Computed values

r²SCAN+rVV10 run on Rb3Ag2Cl5 [Immm] finished: nearest neighbours (Ag–Cl) = 2.55 Å, nearest neighbours (Rb–Cl) = 3.28 Å
r²SCAN run on Ni8Si2Sb [C2/m] finished: nearest neighbours (Ni–Si) = 2.25 Å, nearest neighbours (Ni–Sb) = 2.43 Å
r²SCAN run on Tl2GaF8 [C2/m] finished: nearest neighbours (Ga–F) = 1.84 Å, nearest neighbours (Tl–F) = 2.23 Å
r²SCAN run on RbNp(AsO4)2 [R-3] finished: nearest neighbours (As–O) = 1.63 Å, nearest neighbours (Np–O) = 2.14 Å, nearest neighbours (Rb–O) = 3.13 Å
r²SCAN run on Ta14WSn [Cmmm] finished: nearest neighbours (Ta–Ta) = 2.80 Å, nearest neighbours (Ta–W) = 2.81 Å, nearest neighbours (Ta–Sn) = 2.87 Å
r²SCAN+rVV10 run on Tl2IrBr2F4 [C2/m] finished: nearest neighbours (Ir–F) = 1.94 Å, nearest neighbours (Ir–Br) = 2.48 Å, nearest neighbours (Tl–F) = 2.84 Å
r²SCAN+rVV10 run on Ba2Ir2GeSi [P4mm] finished: nearest neighbours (Ir–Si) = 2.38 Å, nearest neighbours (Ir–Ge) = 2.47 Å, nearest neighbours (Ba–Ge) = 3.31 Å, nearest neighbours (Ba–Si) = 3.37 Å
r²SCAN run on Y2RhIr4Ge3 [P-4m2] finished: nearest neighbours (Ir–Ge) = 2.39 Å, nearest neighbours (Rh–Ir) = 2.51 Å, nearest neighbours (Y–Ge) = 3.15 Å
r²SCAN run on TiFeIrIn [F-43m] finished: nearest neighbours (Fe–In) = 2.71 Å, nearest neighbours (Ir–In) = 2.71 Å, nearest neighbours (Ti–Fe) = 2.71 Å
r²SCAN+U run on Tl3MoF7 [Cm] finished: nearest neighbours (Mo–F) = 2.00 Å, nearest neighbours (Tl–F) = 2.60 Å
r²SCAN run on LaPd4Bi [F-43m] finished: nearest neighbours (Pd–Pd) = 2.74 Å, nearest neighbours (La–Pd) = 3.22 Å, nearest neighbours (Pd–Bi) = 3.22 Å
r²SCAN+U run on Li4Mn3Sb(PO4)4 [P1] finished: nearest neighbours (P–O) = 1.51 Å, nearest neighbours (Li–O) = 1.97 Å, nearest neighbours (Mn–O) = 2.01 Å, nearest neighbours (Sb–O) = 2.05 Å